Calculated properties

According to rev-vdW-DF2, H substituting for one Mo atom 2.3 Å beneath the stepped Mo(321) surface (H off-centre in the vacancy, vacancy formation energy included) (remark: metastable, as a structure with a displaced host atom lies over 1 eV lower) has a vertical offset of H above the highest atoms of the clean substrate of -1.56 angstrom, a H off-centering distance of 1.12 angstrom, a minimum H–Mo interatomic distance of 1.82 angstrom, a q_Bader(H) of -0.30 e and a maximum atomic displacement d_max in the host of 0.11 angstrom.
At the DD-PBE0 on HSE06 geometries level, vanadium (V, which isn't a vacancy) on Ga's site in β-Ga2O3 [C2/m] (charge +1, spin 1/2, on the Ga site with 6 O at a mean 2.00 Å, about Cs symmetry, nucleus: Ga with 4 O at 1.82 to 1.89 Å, 3.34 Å from the atom with the most spin, mean of 2 alike) (remark: the sign means little, as η is near 1) shows a ⁶⁹Ga quadrupole coupling constant of 24.4 MHz.
According to PBEsol on HSE06 geometries, iridium on the silicon site (Ir_Si) in beta-Si3N4 [P63/m] (charge -1, spin 1, about Cs symmetry, nucleus: Si with 4 N at 1.66 to 1.76 Å, 2.98 Å from the atom with the most spin, mean of 2 alike) (remark: the ground state is unsure; the isotropic part lacks core polarization) has an isotropic hyperfine interaction with the ²⁹Si nucleus of -9.93 MHz and an A_dip(²⁹Si) (A∥ = A_iso + 2A_dip) of 0.72 MHz.
According to RPBE, a single Pd adatom on Ir(111) (remark: the same calculation in r2SCAN+rVV10 missed its lab check on metal adatoms) has an adatom adsorption energy, E_ads = E(slab+atom) − E(slab) − E(atom) of -2.942 eV.
According to detailed balance with unit sticking on optB88-vdW//rev-vdW-DF2, SiI3OC(CH3)(CHC(CH3)(O)) adsorbed on Ni/Si-terminated NiSi(010) (axes b < a < c) (remark: the same calculation in rev-vdW-DF2 missed its lab check on binding energies; a lower, chelated state may have been missed) has a log10 of the rate constant for desorption in s⁻¹ at 200 °C of -9.6, a log10 of the rate constant for desorption in s⁻¹ at 300 °C of -4.3 and a log10 of the rate constant for desorption in s⁻¹ at 400 °C of -0.6.
At the HSE06 hybrid DFT level, Al on Si's site next to C on Si's site in 3C-SiC [F-43m] (in its lowest form at each charge) (remark: not checked against measurements) shows a CTL (+1/0) referenced to the valence band edge, cell volume changed hydrostatically by +1.5% of 0.080 eV and a defect level E(+1/0) − E_v in the most stable orientation, uniaxially stressed along [110] to +1% strain of 0.023 eV.
At the HISS level, interstitial Cl in amorphous In2O3 (Fermi level at the conduction band minimum, against ½Cl2) (remark: a learned potential made the glass; not checked against measurements) shows a SD of E_form over sites (charge state -1) of 0.38 eV.
According to B2GP-PLYP-D3(BJ)//ωB97X-D3(BJ), the gas-phase dissociative ionization e⁻ + Sb(SiMe3)Cl2 → SbCl2 + SiMe3⁺ + 2 e⁻ (remark: not checked against measurements) has a thermochemical threshold E_th(0 K) of 8.75 eV.
At the r²SCAN+rVV10 on rev-vdW-DF2 geometries level, an ordered monolayer of the thiol C6H5F9S (R-SH → RS* + ½ H2, R = 1H,1H,2H,2H-perfluorohexyl) on unmodified rhodium (111) (remark: not checked against measurements; a small difference, which magnifies errors) shows an incremental reaction energy per added molecule (2.30 → 2.68 nm⁻², negative if exothermic) of -3.4 eV and an incremental reaction energy per added molecule (2.68 → 3.22 nm⁻², negative if exothermic) of -2.7 eV.
According to r2SCAN meta-GGA, Mo3Si [Pm-3n] (Cr3Si-type phase, stretched in the [111] direction under uniaxial stress conditions) has an E_strain at tensile strain ε = 15% of 234.2 meV per atom, an E_strain at tensile strain ε = 17.5% of 300.0 meV per atom, an E_strain at tensile strain ε = 20% of 367.3 meV per atom, an E_strain at tensile strain ε = 22.5% of 433.6 meV per atom and an E_strain at tensile strain ε = 25% of 496.6 meV per atom.
According to HSE06 hybrid DFT, Cl on Sb's site in Al8SbAs7 [F-43m] (an ordered alloy) (remark: a further charge may be stable) has a q_max (stable charge states) of 2 e and a lowest value of q among the stable charge states of 0.00 e.
At the LAK on r²SCAN geometries level, an O atom (bonded to 1 In and 2 Zn at 1.90 to 2.07 Å) in amorphous indium gallium zinc oxide with an atomic ratio of In:Ga:Zn = 2:3:1 (defect-free quenched configuration #8) (remark: such values missed their lab check; a learned potential made the glass) shows a ¹⁷O quadrupolar coupling constant C_Q of 5.38 MHz.
According to RPBE//r²SCAN+rVV10, the removal of one surface atom as Si(g) on initially bare Si0.5Ge0.5(100), with buckled dimers (p(2×2)), after adsorbing 3.3 O per nm² (1.23 nm² cell) (remark: not checked against measurements; a rebuilt layer, which a real surface needn't reach; an upper bound; one random arrangement of the alloy) has an energy required for removal at the least strongly held site found, any ligands being taken from the surface of 5.85 eV.
At the HSE06 ΔSCF on r²SCAN+rVV10 geometries level, a C atom (bonded to 3 H and Al; C-Al 1.93 Å) of intact adsorbed AlMe2Cl on F/a-HfO2 at 6.7 F atoms nm⁻² (surface concentration Γ = 0.84 nm⁻²) (remark: its lab check passed, but had no case like this; one small patch, and a learned potential made the glass; the surface is metastable, as it has a lower form) shows a binding energy E_b of the carbon 1s level with respect to the vacuum level of the surface without adsorbates (calibrated to one measured line) of 288.31 eV.
At the rev-vdW-DF2//r²SCAN+rVV10 level, the reaction Ag* + Cl* + THF(g) → Ag vacancy + AgCl(THF)(g) at a top Ag atom (originally bonded to 4 Cl) on AgCl(100) (1.81 nm² cell) (remark: not checked against measurements; the whole slab distorted, so it may not be the real surface) shows an energy change of the overall reaction per etched atom of 1.39 eV.
According to DFT (PBEsol), Ta at the coincidence interface of Rh(111) with N-terminated wurtzite AlN(000-1) (one solute atom per 0.75 nm², matched at 4:3 surface cells, rotated by 30°, AlN strained by -0.1% and -0.1%) (remark: the same calculation in r2SCAN missed its lab check; an idealized interface, with no sites tried inside the AlN; includes a transfer of charge that parted faces wouldn't have) has a change in Griffith work of interfacial separation per solute atom (Rice-Wang, negative if embrittling), solute on the AlN fracture surface of -1.72 eV.
At the DD-PBE0 on HSE06 geometries level, a titanium–aluminum defect pair (Ti_Hf–Al_Hf) in HfZrO4 [Pc] (polar orthorhombic phase, Hf and Zr in alternate (001) planes, charge -2, spin 1/2, about C1 symmetry, nucleus: Hf with 7 O at 2.01 to 2.32 Å, 3.77 Å from the atom with the most spin) shows a N↑ − N↓ in the atom's Voronoi cell of 0.002 electrons.
According to r2SCAN meta-GGA, B on N's site in h-BN [P63/mmc] (net spin 1 μB at charge +1 and 0 μB at charge 0) (remark: such values missed their lab check) has a Franck–Condon relaxation energy in charge state 0 after a vertical transition from charge state +1 of 1.27 eV.
At the HSE06 ΔSCF on r²SCAN geometries level, an O atom (neighbours Ga at 1.82 Å (which has 4 O), Ga at 1.89 Å (5 O), Ga at 1.94 Å (5 O); 3.33 Å from the defect) at interstitial H (charge -1; as H on metal; nearest metals Zn at 1.7 Å, Ga at 1.7 Å, Ga at 2.6 Å, Ga at 2.6 Å and Ga at 3.3 Å) in a-GaZnO (Ga:Zn = 5:1) (remark: not checked against measurements; a learned potential made the glass; usually not the lowest form at this charge; without the cell's charged background, about 0.2 eV higher per unit of positive charge) shows a ΔE_B(O 1s) with respect to the pristine-film O average of -0.46 eV.
According to RPBE//r²SCAN+rVV10, the reaction NH2* → NH* + H* (decomposition of an adsorbed fragment; the group's H moves to a surface Ge atom that is two bonds from its site, and its N atom bonds to a surface Ge atom that is bonded to its site) at neighbouring atoms of two dimers in one row (Ge-NH2 and Ge-H) on otherwise unpassivated Ge(001)-(2×1) (surface cell area 2.56 nm²) (remark: r2SCAN+rVV10 missed its lab check on barriers; a spin crossing wasn't calculated; a state with two lone dangling bonds may have a lower, spin-polarized form; its electronic state is in doubt; may be too high, as neighbouring dimers tilt alike at a saddle) has a barrier for the reverse reaction of 0.73 eV.
At the CCSD(T)//ωB97X-D3(BJ) (ωB97X-V for some structures) level, the gas-phase silylation WOF4 + SiHCl3 → WO(SiCl3)F3 + HF (remark: not checked against measurements; its basis overbinds saddles with such heavy atoms, so the barrier is probably too low) shows an activation enthalpy at 298 K relative to the separated reactants on the singlet surface of 207.7 kJ/mol.
At the RPBE//rev-vdW-DF2 level, NbI5* dissociation to NbI4* + I* over Si-precovered, Si-terminated NbSi2(10-12) (13.7 adatoms/nm²) (1.53 nm² surface supercell) (remark: the surface itself rearranges; the layer has a lower arrangement that the search missed; the barrier may be too high, as the path starts above the reactants' lowest state; no saddle was found on the path) shows a barrier along the proposed path, relative to the adsorbed reactant of 0.56 eV.
According to DD-PBE0 on HSE06 geometries, an antimony–gallium defect pair (Sb_Sn–Ga_Sn) in cassiterite (SnO2) (charge +1, spin 1/2, about Cs symmetry, nucleus: Sn with 6 O at 2.05 to 2.09 Å, 4.72 Å from the atom with the most spin, mean of 2 alike) has a N↑ − N↓ in the atom's Voronoi cell of 0.000 electrons.
According to HSE06 hybrid DFT, a chlorine interstitial defect (Cl_i) in GaSb (at the lowest point of the migration energy curve) (remark: a rival form or path lies close; not checked against measurements) has an elastic dipole P at charge -1, Fermi level at the valence band maximum, with P_ij = P δ_ij (positive for expansion of the host) of 7.8 eV.
At the r²SCAN on HSE06 geometries level, a vacancy–boron defect pair (Va_O–B_Si) in hafnon (HfSiO4) (charge 0, spin 1/2, about Cs symmetry, nucleus: O with 1 Si at 1.63 Å and 2 Hf at 2.10 to 2.26 Å, 2.1 Å from the atom with the most spin) (remark: in a test radical the isotropic part was over 25% off the all-electron value) shows a ¹⁷O isotropic hyperfine coupling constant of -27.1 MHz and a ¹⁷O anisotropic hfi parameter (A∥ − a)/2 of -1.43 MHz.
According to r2SCAN meta-GGA, a freestanding 0.71-nm-thick (001)-oriented thin film of TiSi2 [Cmcm] (4 atomic layers thick, [100] transport direction, T = 300 K) (remark: not checked against measurements) has a ballistic electrical conductance per unit transverse length of 4.65 G₀/nm, a ballistic conductance per unit cross-sectional area of 0.505 ×10¹⁵ S/m², a conductance per unit cross section relative to bulk in the ballistic limit of 1.39 and a σ/σ_bulk in the constant relaxation time approximation with τ = τ_bulk of 1.18.
According to r²SCAN on r²SCAN+rVV10 geometries, a surface Si atom (bonded to H and 2 Si, and to Ni of the adsorbate; 0.3 Å above the adsorbate-free surface's top heavy atom) beside the adsorbed product of the step Si-H* + NiCp2 → Si-Ni(C5H5)* + CpH on Si(100)-(2×1), with one H on each dimer atom (coverage 0.85 per nm²) (remark: the product may have lower forms) has a ground-state Bader charge of Si of 0.83 e and an atoms-in-molecules (AIM) charge on Si with the core vacancy present and its charge counted of -0.42 e.
According to RPBE on r²SCAN geometries, a platinum interstitial defect (Pt_i) in HfC [Fm-3m] (remark: not checked against measurements; it pushes an atom of C off its site) has an E_sol(Pt) vs. bulk Pt of 6.66 eV.
At the HISS level, a P-substituted Ge dangling-bond site (two Ge and one O back-bonds) near the GeO2/Ge(001) interface (distance from interface 1 into the Ge: 0.8 Å) (remark: one site in one model; not checked against measurements) shows a passivation reaction energy (negative if exothermic) exchanging atoms with black P and Ge (Fermi level at mid-gap of Ge) of -0.72 eV.
At the PBEsol on r²SCAN+rVV10 geometries level, an orthorhombic (Pca2_1) Hf0.5Zr0.5O2(001) ferroelectric capacitor with O-terminated RuO2(100) electrodes at zero bias (8 cation planes thick, ordered alloy, rutile RuO2 strained to fit the film, abrupt single-domain model, polarization counted from cubic fluorite, with 1/2 H added for each outermost cation at its top interface) (remark: not checked against measurements; an electrode reconstructed; an energy is sensitive to spin) shows an energy difference between polarization states (up minus down) of 0.33 J m-2.
At the B3LYP-D4/C-PCM with 12 explicit outer waters level, [Co(C10H8N2)(H2O)4]²⁺(aq) (octahedral, quartet, ligand bound by 2 ring N; ligand, in any protonation state: 2,2′-bipyridine) shows an average distance from cobalt to the nitrogen donor in the ligand's ring of 2.120 angstrom, an average Co–OH₂ bond length of 2.143 angstrom, a count of donated hydrogen bonds to outer-sphere water of 8 and a number of H-bonds accepted from outer-shell waters of 2.
According to B3LYP-D4/C-PCM, the first transition state in the aqueous cleavage of the Ti-N bond of TiF3-NHTi(OH)3 (a cluster model of the oxidised surface of a nitride of Ti) by HF (3 further explicit waters, etchant at 1 mol/L, a path on which the metal first binds the new group; at this point: Ti-F forms and H transfer) has a length of the Ti–N bond to the leaving group of 2.125 angstrom, a magnitude of the imaginary vibrational frequency of 64 cm⁻¹, a titanium–fluorine separation along the forming bond of 3.064 angstrom and an angle between the forming bond and the leaving-group bond of 88 deg.